Calculated properties

## InGaZnO$_4$ in a low-density amorphous state at 4.75 g/cm³, O atom (bonded to 2 In and 1 Ga; to 3 In and 1 Ga without the defect; 2.97 Å from the defect) at interstitial H (charge -1; as a hydroxyl; nearest metals Ga at 2.4 Å, Zn at 2.5 Å, In at 2.5 Å, Zn at 3.0 Å and In at 3.0 Å)
DFT-r2SCAN results
remark: not checked against measurements; a learned potential made the glass; it may ionize in a larger cell; metals trap two of the electrons, and in HSE06 such forms are almost never as stable as charge +1; without the cell's charged background, about 0.2 eV higher per unit of positive charge; with the core hole its sign may differ
initial-state ΔBE(O 1s) vs. the O mean in the defect-free film: 0.13 eV
initial-state chemical shift of the O 1s XPS binding energy from the same atom's defect-free value: -0.27 eV

## α-cristobalite SiO$_2$ (101) with silanol number α$_{OH}$ = 4.9 nm⁻² (single silanols), N atom (in C8H19N2OW; bonded to C and W; one of 2 alike) of the adsorbed product of the step O-W(NtBu)2(NMe2)* + H2O → O-W(NtBu)2(OH)* + HNMe2 (earlier: W(NtBu)2(NMe2)2 binds at O-H and loses NMe2 as HNMe2), coverage 0.61 per nm²
r²SCAN on r²SCAN+rVV10 geometries results
remark: the product may have lower forms
ground-state partial charge on N from Bader analysis: -1.20 e
Bader charge on N in the core-hole state, including the charge of the hole: -1.09 e
screening electrons gained by the adsorbate with the core hole (Bader count, which overstates charge transfer): 0.16